DFT results

According to DFT-PBEsol, the band of the antisymmetric C-H stretch of CH2 bonded to C and Zn (mixed with the antisymmetric C-H stretch of CH3 bonded to C; one mode per cell) at the reacting site before the step ZnEt* → Zn* + Et* (earlier: ZnEt2 dissociates at its bond to Et) on bare (111)-oriented Ir (simulation cell of 1.0 nm²) (remark: not checked against measurements) has an IR band intensity per simulation cell (electric field along the surface normal) of 0.0 km/mol.
At the DFT-PBEsol level, the band of the antisymmetric Al-O stretch of OH bonded to three Al (7 modes per cell) on chlorinated α-Al2O3(0001), with 5.1 terminal Cl and 5.1 bridging OH per nm² (simulation cell of 1.4 nm²) (remark: not checked against measurements; rough, from few k-points) shows an IR band intensity per simulation cell (sum over both field directions parallel to the surface) of 1600 km/mol.
At the rev-vdW-DF2 level, the band of the antisymmetric Mo-O stretch of O bonded to Mo and Ti (one mode per cell) at the reacting site after the step MoO2Cl* → MoO2* + Cl* (earlier: MoO2Cl2 dissociates at its bond to Cl) on bare anatase TiO₂(101) surface (simulation cell of 1.2 nm²) (remark: not checked against measurements; the product may have lower forms) shows an IR band intensity per simulation cell (electric field along the surface normal) of 1.7 km/mol.
According to DFT-PBEsol, the band of the scissor of CH2 bonded to C and Zn (one mode per cell) at the reacting site after the step ZnEt2 → ZnEt* + Et* on bare (110)-oriented Mo (simulation cell of 1.1 nm²) (remark: not checked against measurements; the product may have lower forms) has an IR band intensity per simulation cell (electric field along the surface normal) of 0.5 km/mol.
At the DFT-PBEsol level, the band of the symmetric C-H stretch of CH3 bonded to Si (3 modes per cell) at the reacting site after the step SiMe3(NMe2) → SiMe3* + NMe2* on bare InP(110) (1.5 nm² cell) (remark: not checked against measurements; the product may have lower forms) shows an IR band intensity per simulation cell (electric field along the surface normal) of 2.1 km/mol.
At the rev-vdW-DF2 level, the band of the antisymmetric Ge-O stretch of OH bonded to Ge (one mode per cell) at the reacting site before the step Ge-O-H* + HfCl4 → Ge-O-HfCl3* + HCl (earlier: GeCl4 binds at O-H and loses Cl as HCl, then H2O replaces the grafted group's Cl with OH, releasing HCl (three times)) on SiO₂(101) (α-cristobalite, 4.9 single silanols/nm²) (simulation cell of 1.6 nm²) (remark: not checked against measurements) shows an IR band intensity per simulation cell (electric field along the surface normal) of 68 km/mol.
At the r²SCAN+rVV10 level, the band of the O-H stretch of OH bonded to Ga (4 modes per cell) at the reacting site before the step O-H* + SiMe3(NMe2) → O-SiMe3* + HNMe2 on GaAs(110) with OH and H coadsorbed one per site on all first-layer Ga and As atoms respectively (simulation cell of 1.4 nm²) (remark: not checked against measurements) shows an IR band intensity per simulation cell (electric field along the surface normal) of 40 km/mol.
According to DFT-PBEsol, the band of the bend of NH bonded to two Si (the highest in wavenumber of 3 such; one mode per cell) at the reacting site after the step N-H* + B2H6 → N-B2H5* + H2 on β-Si3N4(0001) with 6.0 NH2 and 6.0 NH per nm² (1.5 nm² cell) (remark: not checked against measurements; the product may have lower forms) has an IR band intensity per simulation cell (electric field along the surface normal) of 12 km/mol.
According to r²SCAN+rVV10, the band of the bend of SiH bonded to three Ru (mixed with the antisymmetric stretch of H bonded to Ru and Si; symmetric stretch of H bonded to Ru and Si; the highest in wavenumber of 3 such; one mode per cell) at the reacting site before the step Cl* + SiH3* → SiH3Cl (earlier: SiH3Cl dissociates at its bond to Cl) on bare (0001)-oriented Ru (simulation cell of 1.0 nm²) (remark: not checked against measurements) has an IR band intensity per simulation cell (electric field along the surface normal) of 2.6 km/mol.
According to r²SCAN+rVV10, the band of the symmetric Ge-H stretch of GeH3 bonded to Ge (one mode per cell) at the reacting site after the step Ge2H6(g) → Ge2H5* + H* (at the two atoms of one dimer (bare Si and bare Si)) on Si(001)-(2×1) surface terminated with hydrogen except at the reaction site (simulation cell of 2.4 nm²) (remark: not checked against measurements; the product may have lower forms) has an IR band intensity per simulation cell (electric field along the surface normal) of 7.5 km/mol.
At the DFT-PBEsol level, the band of the Mo-O stretch of O bonded to Mo (one mode per cell) at the reacting site after the step O-H* + MoF6 → O-MoF5* + HF on hydroxylated monoclinic HfO2(-111), with 2.3 terminal OH and 2.3 bridging OH per nm² (1.3 nm² cell) (remark: not checked against measurements; other bonds also changed, which the equation doesn't show; the product may have lower forms; rough, from few k-points) shows an IR band intensity per simulation cell (sum over both field directions parallel to the surface) of 220 km/mol.
According to r²SCAN+rVV10, the band of the bend of CH bonded to two C and Ru (the 6th highest in wavenumber of 6 such; 3 modes per cell) at the reacting site after the step RuCp2 → Ru(C5H5)* + C5H5* on bare (111)-oriented Al (simulation cell of 1.1 nm²) (remark: not checked against measurements; the product may have lower forms) has an IR band intensity per simulation cell (electric field along the surface normal) of 55 km/mol.
At the DFT-PBEsol level, the band of the rock of SiH2 bonded to two O (mixed with the bend of OH bonded to Ga and Si; one mode per cell) at the reacting site after the step O-SiH2(NHtBu)* + H2O → O-SiH2(OH)* + tBuNH2 (earlier: SiH2(NHtBu)2 binds at O-H and loses NHtBu as tBuNH2) on amorphous InGaZnO4 with 6.9 OH per nm² (1.2 nm² cell) (remark: not checked against measurements; one small patch, and a learned potential made the glass; the product may have lower forms) shows an IR band intensity per simulation cell (electric field along the surface normal) of 18 km/mol.
At the DFT-PBEsol level, the band of the umbrella of CH3 bonded to Si (3 modes per cell) at the reacting site after the step SiMe3(NMe2) → SiMe3* + NMe2* on bare Au(111) (1.2 nm² cell) (remark: not checked against measurements; the real surface's full reconstruction is left out; the product may have lower forms) shows an IR band intensity per simulation cell (electric field along the surface normal) of 1.8 km/mol.
At the DFT-PBEsol level, the band of the antisymmetric Si-C stretch of CH3 bonded to Si (mixed with the rock of CH3 bonded to Si; 2 modes per cell) at the reacting site after the step O-H* + SiMe3(NMe2) → O-SiMe3* + HNMe2 on AlN(101̄0) with OH and H coadsorbed one per site on all first-layer Al and N atoms respectively (simulation cell of 0.9 nm²) (remark: not checked against measurements; the product may have lower forms; rough, from few k-points) shows an IR band intensity per simulation cell (sum over both field directions parallel to the surface) of 2.1 km/mol.
According to DFT-PBEsol, the band of the bend of OH bonded to three La (mixed with the bend of OH bonded to two La; the 2nd highest in wavenumber of 4 such; one mode per cell) at the reacting site before the step O-H* + HfCl4 → O-HfCl3* + HCl on hydroxylated h-La₂O₃(0001) (10.0 OH nm⁻²) (simulation cell of 1.2 nm²) (remark: not checked against measurements; one of several forms of this termination) has an IR band intensity per simulation cell (electric field along the surface normal) of 0.2 km/mol.
According to DFT-PBEsol, the band of the symmetric N-C stretch of CH3 bonded to N (3 modes per cell) at the reacting site after the step O-H* + Hf(NMe2)4 → O-Hf(NMe2)3* + HNMe2 on Si₀.₅Ge₀.₅(100), dimers OH-terminated on Si and H-terminated on Ge, alternating sides along the row (simulation cell of 1.2 nm²) (remark: not checked against measurements; one random arrangement of the alloy; the product may have lower forms) has an IR band intensity per simulation cell (electric field along the surface normal) of 200 km/mol.
According to rev-vdW-DF2, the band of the symmetric Si-C stretch of CH3 bonded to Si (one mode per cell) at the reacting site after the step SiMe3(NMe2) → SiMe3* + NMe2* on bare (111)-oriented Rh (simulation cell of 1.0 nm²) (remark: not checked against measurements; the product may have lower forms) has an IR band intensity per simulation cell (electric field along the surface normal) of 6.0 km/mol.
According to DFT-PBEsol, the band of the bend of GeH bonded to three Ge (8 modes per cell) at the reacting site after the step Ge-H* + Hf(NMe2)4 → Ge-Hf(NMe2)3* + HNMe2 on Ge(111), with one H on each top Ge atom (1.2 nm² cell) (remark: not checked against measurements; the product may have lower forms) has an IR band intensity per simulation cell (electric field along the surface normal) of 0.1 km/mol.